First-principles data

At the r2SCAN+U level, Sn2NiBa3O9 (P-3m1) (for T = 600 K) shows a lattice component of thermal conductivity (κ_l) of 2.0 W m-1 K-1, a monoisotopic lattice thermal conductivity of 2.0 W m-1 K-1, a lattice thermal conductivity at a grain size of 100 nm of 1.8 W m-1 K-1, a lattice heat diffusivity of 0.68 mm²/s, a heat capacity at constant volume (C_v) of 2.93 MJ/(m³ K) and a specific-heat-weighted anharmonic phonon linewidth in percent of frequency of 7.2. At the r2SCAN level, BiNiHo (F-43m) (for T = 600 K) shows a lattice component of thermal conductivity (κ_l) of 5.3 W m-1 K-1, a monoisotopic lattice thermal conductivity of 5.3 W m-1 K-1, a lattice thermal conductivity at a grain size of 100 nm of 4.0 W m-1 K-1, a lattice heat diffusivity of 2.8 mm²/s, a heat capacity at constant volume (C_v) of 1.87 MJ/(m³ K) and a specific-heat-weighted anharmonic phonon linewidth in percent of frequency of 1.9. At the r2SCAN level, Sr3SeO6 (P21/c) (for T = 300 K) shows a lattice thermal conductivity κ_L in the a direction of 1.6 W m-1 K-1, a lattice thermal conductivity κ_l in the b direction of 1.6 W m-1 K-1 and a lattice thermal conductivity along the c axis of 1.7 W m-1 K-1. At the r2SCAN+rVV10 level, manganese phosphorus trisulfide (C2/m) (for T = 600 K) shows a lattice thermal conductivity κ_L in the a direction of 3.3 W m-1 K-1, a lattice thermal conductivity κ_l in the b direction of 3.0 W m-1 K-1 and a lattice thermal conductivity along the c axis of 1.2 W m-1 K-1.